| formula | symmetry | theory | result |
|---|---|---|---|
| Y<sub>6</sub>SbS<sub>4</sub> | Cmcm | r²SCAN | Y-4d N(E<sub>F</sub>) per eV per Y atom 0.87; Sb-5s N(E<sub>F</sub>) per eV per Sb atom 0.010; Sb-5p N(E<sub>F</sub>) per eV per Sb atom 0.070; S-3p N(E<sub>F</sub>) per eV per S atom 0.079 |
| C<sub>15</sub>H<sub>13</sub>BrN<sub>2</sub>O | P2<sub>1</sub> | r²SCAN+rVV10 | m*<sub>DOS</sub> (electrons) 6.0 m_0; N<sub>C</sub> (300 K) 3.7e+20 cm^-3; energy separation between the two lowest conduction bands 0.00 eV; hole effective mass 7.1 m_0; density-of-states mass m<sub>d</sub>* for holes 8.8 m_0; VB effective density of states at 300 K 6.6e+20 cm^-3 |
| Ag4MgF6 | P4/mnc | r²SCAN | average Ag Bader charge 0.76 e; average Mg Bader charge 1.77 e; average F Bader charge -0.80 e |
| La5InAl5 | P-6m2 | r²SCAN | average QTAIM atomic volume of La 26.5 Å^3; average QTAIM atomic volume of In 43.2 Å^3; average QTAIM atomic volume of Al 23.4 Å^3 |
| MgHfMoO<sub>6</sub> | P4<sub>2</sub>nm | r²SCAN shifted to the HSE06 gap | refractive index for 589 nm light polarised normal to the c axis 2.42; RI at 589 nm (along c) 2.49 |
| NiCo3O8 | Cmc21 | r²SCAN+U | NN Co–O separation 1.80 Å; NN Ni–O separation 1.85 Å |
| SrYZn<sub>10</sub> | Pmmm | r²SCAN | electric field gradient V<sub>zz</sub> at Sr 1.58 ×10²¹ V/m²; EFG asymmetry (Sr) 0.72; abs(C<sub>Q</sub>) for Sr 11.6 MHz; highest nuclear quadrupole resonance frequency of strontium 1.85 MHz; electric field gradient V<sub>zz</sub> at Y -1.63 ×10²¹ V/m²; EFG asymmetry (Y) 0.97 |
| La<sub>3</sub>Al<sub>2</sub>Si<sub>4</sub> | C2/m | r²SCAN | occupation n_5d per La atom 2.3; centroid of the occupied La 5d PDOS (E<sub>F</sub> = 0) -2.56 eV; occupation n_4f per La atom 0.2; centroid of the occupied La 4f PDOS (E<sub>F</sub> = 0) -1.89 eV; occupation n_3p per Al atom 1.9; centroid of the occupied Al 3p PDOS (E<sub>F</sub> = 0) -4.11 eV |